Calculated properties

Within r2SCAN+rVV10, a surface O atom (bonded to 2 Hf, and to Si of the adsorbate; level with the adsorbate-free surface's top heavy atom) beside intact adsorbed SiF4 on clean monoclinic HfO<sub>2</sub>(001) slab (coverage 0.95 per nm²) (remark: the surface is metastable, as it has a lower form; at best metastable, as a reacted form is lower; a bond of the surface opens) is found to have a minimum bond distance r<sub>min</sub>(O–Hf) of 2.14 Å, a distance from O to its farthest bonded Hf neighbor of 2.26 Å and an O–Si(ads) bond length of 1.64 Å.